DFT results

At the DFT-HSE06 level, cubic Hg3MgTe4 in P-43m, no. 215 shows a calculated band gap of 0.77 eV. At the r2SCANh level, trigonal WNb5Li5O18 in P3, no. 143 (remark: without LO-TO splitting) shows a highest zone-center phonon frequency of 986 cm⁻¹. According to DFT-r2SCAN, hexagonal ThPb3K2F12 in P-6, no. 174 has a formation energy of -3.23 eV per atom. At the r2SCAN+rVV10 level, the orthorhombic Zn2Pt3Ba(221) surface in Cmmm, no. 65 shows a work function of 3.58 eV.